Formula  System  Method  Remark  Quadrupole coupling C_Q of ¹⁷O [MHz]  Field-gradient asymmetry η
InGaZnO₄ (amorphous)  O atom (bonded to 2 In and 1 Ga; 2.82 Å from the defect) at an O vacancy holding one H (charge +1; as H on metal; the missing O was bonded to 2 In, 1 Ga and 1 Zn; nearest metals Ga at 1.7 Å, In at 2.4 Å, Zn at 2.6 Å, In at 2.8 Å and Zn at 3.2 Å)  r²SCAN  such values missed their lab check; a learned potential made the glass  5.90  0.34